With ωB97X-D3(BJ), we obtain for the abstraction reaction Zn(C2H5)2 + O → Zn(C2H4)(C2H5) + OH in the gas phase a net atomic charge of Zn in the first product by Hirshfeld partitioning of 0.46 e, an interatomic distance R(O-H) of the newly created bond in the second product of 0.98 Å, a MBO(O–H) for the new bond in the second product of 0.99 and a Hirshfeld charge on O in the second product of -0.17 e.